Mg1 Rh1 Zr2 (#99), (110) slab, 4.6 Å thick film
functional: r2SCAN meta-GGA
surface energy: 1.5 J/m^2

Hg2ZnO3 (Cmc21), neutral O vacancy (2-fold site), 36-atom cell
functional: r2SCAN meta-GGA
average displacement of first-nearest-neighbor atoms away from the defect site: 0.311 Å
maximum change in position of a host atom: 0.458 Å

Al3 Cu2 Rh1 (#164), (11-20) slab, 6.3 Å thick film
functional: HSE06 hybrid DFT
workfunction: 4.8 eV

Au3 Ga4 Pd1 Y2 (#21), gallium-site lithium (LiGa) (site 2 of 3), sublattice concentration 1/12
functional: r2SCAN meta-GGA
cell parameter a: 5.999 Å
lattice parameter b: 6.007 Å
lattice constant c: 10.66 Å
mean distance between the dopant and its 4 nearest neighbours: 2.592 Å
per-atom volume change ΔV/V_0: -0.100 %

Cu1 P1 Sr1 (#187)
functional: PET-OMat-S (machine-learned potential)
shear modulus (VRH average): 48.15 GPa
VRH-averaged elastic modulus E: 115.0 GPa
stiffness matrix element C11: 155.6 GPa
stiffness matrix element C12: 32.90 GPa
stiffness matrix element C13: 19.75 GPa
stiffness matrix element C33: 116.6 GPa

Cu1 Mo1 O4 (#63)
functional: PBEsol+U
calculated E_g: 1.8 eV

Sc2Te3 (C2/c), (010) surface, 18.3 Å film
functional: r2SCAN meta-GGA
CBM depth below vacuum: 4.5 eV

MgPd3Au3 (P63/m), Cd substituting for Pd, 1 in 12
functional: rMS-RPBEl
remark: doubtful: it includes the strain energy of another functional's geometry
energy of substitution: -0.1 eV

W2Nb2VCr3C6 (Pm)
functional: HSEsol
electronic DOS in a window of about ±0.4 eV centered on the Fermi energy: 0.453 states/eV per atom

Cr5 V3 (#123), (110) slab, 6.1 Å thick film
functional: PET-OMat-S (machine-learned potential)
surface energy: 3.0 J/m^2

AgInSn (P2/m)
functional: optB88-vdW
electronic DOS in a window of about ±0.4 eV centered on the Fermi energy: 0.380 states/eV per atom

Mg1 Ni1 O3 (#148)
functional: GW (G0W0 from r2SCAN)
calculated lowest direct bandgap: 2.955 eV

Ir1 K1 S2 (#164), (11-20) slab, 14.7 Å thick film
functional: optB88-vdW
IP: 3.5 eV

cotunnite-type MnF2 (Pnma), (010) surface, 10.5 Å film
functional: HSE06 hybrid DFT
remark: not the ground state
average nearest-neighbour interatomic distance: 2.071 Å
height difference between the highest and lowest nuclei in the film: 10.23 Å
closest atom–atom distance: 2.015 Å

YSc3Cu4 (P4/mmm), neutral Sc vacancy (site 2 of 3), 32-atom cell, from the pure elements
functional: HSE06 hybrid DFT
remark: doubtful: it includes the strain energy of another functional's geometry
E_form: 2.0 eV

BaSr2Ru3O9 (R3m)
functional: SevenNet-0 (machine-learned potential)
maximum phonon frequency at Γ (simulation cell): 608.2 cm⁻¹